TiZr5C3 (space group R3); HSE06; formation energy -0.71 eV per atom
LaIn (space group Imma); PET-MAD-S 1.6 (machine-learned potential); volume 29.8 Å³ per atom